r²SCAN gives B32 AlLi (+1.5% uniaxial strain parallel to [111]) (remark: doubtful) a ħω_p,ab of 2.358 eV.
r²SCAN predicts that fcc Ca ((111) biaxial strain, ε<sub>∥</sub> = +2%, ε<sub>⊥</sub> = 0) (remark: doubtful) has a ħω_p,ab of 4.685 eV.
GGA-PBEsol gives AlLaGe [I4<sub>1</sub>md, tetragonal] (under biaxial strain of +3.6% in the (001) plane) (remark: doubtful) a ħω_p,ab of 2.060 eV and an intraband plasma energy for polarisation parallel to the c axis of 1.536 eV.
r²SCAN predicts that CdTi<sub>2</sub> [I4/mmm, tetragonal] ((001) biaxial strain, ε<sub>∥</sub> = +1.6%, ε<sub>⊥</sub> = 0) (remark: doubtful) has a ħω_p,ab of 3.055 eV.